B2AsP [I-42d], at T = 300 K by r²SCAN -> 50% thermal conductivity accumulation frequency 132 cm^-1, 90% thermal conductivity accumulation frequency 199 cm^-1
elemental silicon-III by r²SCAN + spin-orbit coupling (remark: The undoped crystal's own electrons and holes change the coefficient by 10 μV/K or more up to 10²⁰ per cm³ at 300 K, up to 10²⁰ at 600 K and up to 10²⁰ at 900 K, and the second set's often at heavier doping and lower temperature too. Those values, of which some even have their sign reversed, hang on the overlap, and on giving electrons and holes the same relaxation time. r2SCAN can close a real gap. HSE06 gives these bands no gap) -> intrinsic Seebeck coefficient at 300 K with DOS scattering -52 μV/K, intrinsic Seebeck coefficient at 600 K with DOS scattering -21 μV/K, intrinsic Seebeck coefficient at 900 K with DOS scattering 8 μV/K